a-Al0.57Hf0.43O1.424N0.194; r2SCAN (remark: a learned potential made the glass); ε_s: 13.6
a-Hf0.85Si0.15O1.405N0.396; r2SCAN+rVV10 (remark: a learned potential made the glass); ρ: 8.679 g/cm^3; elastic modulus: 146 GPa; avg. CN of cations: 5.81; mean bond length ⟨d⟩: 2.073 Å; ΔE_f: -3.13 eV/atom
amorphous In52Sn25Zr13W10 oxide; r2SCAN+rVV10 (remark: a learned potential made the glass); ρ: 6.682 g/cm^3; elastic modulus: 106 GPa; avg. CN of cations: 5.85; mean bond length ⟨d⟩: 2.109 Å; ΔE_f: -2.09 eV/atom
Co79B21 amorphous alloy; r2SCAN (remark: a learned potential made the glass); ρ: 8.355 g/cm^3; mean coordination: 12.2; mean bond length ⟨d⟩: 2.396 Å; ΔE_f: 0.0334 eV/atom